{"compound": "Mg6PtGa2", "space_group": "P-62m, No. 189", "method": "r2SCAN", "bare plasma frequency ωpl [eV]": 5.19, "rms band velocity at the Fermi level [×10⁵ m/s]": 7.43, "product of electrical resistivity ρ and carrier mean free path λ [×10⁻¹⁶ Ω m²]": 14.7, "minimum plasma frequency [eV]": 5.10, "largest principal plasma frequency [eV]": 5.37, "ρ0λ along the best axis [×10⁻¹⁶ Ω m²]": 14.5}